Calculated properties

Within PBE, a neutral Cu vacancy in delafossite LaCuO2 [R-3m] (32-atom cell) is found to have an average outward displacement of the defect's nearest neighbors of 0.217 angstrom and a greatest distance moved by any host atom of 0.217 angstrom.

The (11-20) face of Al2 C1 S1 [R-3m] (film thickness 6.4 Å) was studied in PBE, where its average nearest-neighbor distance equals 2.092 angstrom, its geometric slab thickness excluding atomic radii equals 5.204 angstrom and its shortest interatomic distance d_min equals 1.978 angstrom.

Within r²SCAN, Cs2 F2 Ga1 H4 Li1 [C2/m] is found to have a shear modulus (VRH average) of 13.38 GPa, a VRH-averaged elastic modulus E of 33.59 GPa, a highest Γ-point phonon frequency of the simulation cell of 1543 cm⁻¹, a VRH Poisson's ratio of 0.256, a longitudinal wave velocity of the polycrystalline aggregate of 3.234 km/s and a S-wave velocity of the polycrystalline material of 1.853 km/s.

Within PBEsol, hafnium molybdenum carbide (Hf2Mo2C3) [R3m] is found to have a density of electronic states g(E) within roughly 0.4 eV on either side of the Fermi level of 0.445 states/eV per atom.

V_{O} (q = 0) (next to 6 Li and 1 Ti) in lithium titanium oxide (Li8TiO6) [P6_3cm] (relative to the pure elements, supercell of 30 atoms) was studied in PBE (remark: doubtful: it includes the strain energy of another functional's geometry), where its formation energy equals 6.13 eV.

NiAg intermetallic [P-6m2] was studied in PBE, where its mean magnitude of the group velocity on the Fermi surface equals 2.866 10⁵ m/s and its maximum spin magnetic moment on a single atom equals 0.233 μB.

ordered In0.5Ga0.5N [Cm] was studied in PET-OMat-S (machine-learned potential), where its mean atomic volume equals 13.8 Å³/atom.

Within PBEsol, a (110)-oriented film of HfCd intermetallic (roughly 9 Å in thickness, a {100} face of the cubic parent, outermost cadmium substituted with thallium) is found to have an average nearest-neighbor distance of 3.015 angstrom, a thickness between the outermost atoms of 7.126 angstrom and a distance from a substituent to the closest unsubstituted atom of the slab of 3.133 angstrom.